Compound  System  Functional  Remark  Result
the aqueous cleavage of the Si-O bond of Si(OH)3-OSi(OSiH3)3 (a cluster model of SiO2) by HF  3 further explicit waters, etchant at 1 mol/L, associative path  LC-ωPBE-D3(BJ)/SMD//B3LYP-D4  this method missed its lab check  Gibbs energy change ΔG for forming the prereaction complex from the separated reactants at 25 °C 22.3 kJ/mol; ΔG(separated reactants → TS1) for Si-F formation with 3 H transfers at 25 °C 63.4 kJ/mol; G(first intermediate, adduct) − G(separated reactants) at 25 °C 14.3 kJ/mol; ΔG(IM2) relative to isolated reactants (adduct, T = 25 °C) 31.2 kJ/mol; relative Gibbs energy of TS3 (Si-O scission and H transfer, 25 °C, separated reactants = 0) 44.1 kJ/mol; Gibbs free energy of the product complex relative to the separated reactants at 25 °C 20.4 kJ/mol
the reaction SiCl3N(CH3)2* → SiCl2N(CH3)2* + Cl* on Si-terminated TaSi2(10-12)  -  harmonic transition-state theory on r2SCAN+rVV10//rev-vdW-DF2  the same calculation in rev-vdW-DF2 missed its lab check on barriers  log10 of the rate constant of the forward reaction in s⁻¹ at 200 °C 5.8; log10 of the rate constant of the forward reaction in s⁻¹ at 300 °C 6.8; log10 of the rate constant of the forward reaction in s⁻¹ at 400 °C 7.5; log10 of the backward rate constant in site⁻¹ s⁻¹ at 300 °C and unit coverages -5.4; log10 of the reaction probability per gas-surface collision at 300 °C -4.9
B2 CuBe  r2SCAN-optimized geometry  LAK  -  ρ₀ × λ, isotropic constant electron mean free path 6.35 ×10⁻¹⁶ Ω m²
a-In–Ga–Zn–O with cation ratio In:Ga:Zn = 4:2:3  16 Ga atoms, non-defective cell, melt-quench realization 6  LAK on r2SCAN geometries  such values missed their lab check; a learned potential made the glass  overall mean magnitude of the ⁷¹Ga NMR quadrupolar coupling C_Q 16.0 MHz; mean abs(C_Q) of ⁷¹Ga (10 sites, Ga–O CN = 4) 17.5 MHz; mean abs(C_Q) of ⁷¹Ga (6 sites, Ga–O CN = 5) 13.4 MHz